Computed values

DFT (r2SCAN) run on MgO, vacant O lattice site, net charge +2 e (remark: a lower structure may have been missed; this charge state may not be the stable one) finished: magnesium–vacancy separation for the 6 closest magnesium atoms = 2.29 Å